Crystal; System; Functional; Remark; Result
amorphous SiO2 with one OH group to six Si (modelled as Si36O75H6); one triplet O2 molecule, at one cell's lowest site, centred 3.07 Å from the nearest atom of the undisturbed glass, closest contact O to H 2.84 Å, at rest; r²SCAN+rVV10; "the glass is a bond-switching model; the search can miss sites where the gas takes an electron or reacts"; "highest harmonic normal-mode frequency of the gas species with the glass network fixed 1630 1/cm; 2nd highest harmonic frequency from the guest-only partial Hessian 100 1/cm; 3rd highest harmonic frequency of the guest (host atoms fixed) 90 1/cm; 4th highest harmonic normal-mode frequency of the gas species with the glass network fixed 90 1/cm; 5th highest harmonic normal-mode frequency of the gas species with the glass network fixed 70 1/cm; 6th highest harmonic normal-mode frequency of the gas species with the glass network fixed 30 1/cm"
lanthanum–silicon co-doped tetragonal ZrO2 (P42/nmc), on 12.5% and 6.25% of cation sites respectively, with 3.12% of O sites vacant as compensation; stress-free, one quasi-random Zr26La4Si2O62 cell; GGA-PBEsol; "not checked against measurements; the tetragonal cell is distorted, and is tetragonal only on average"; "shortest pseudocubic lattice parameter 5.139 Å; intermediate axis length of the pseudocubic unit cell 5.182 Å; largest of the three pseudocubic cell lengths 5.193 Å"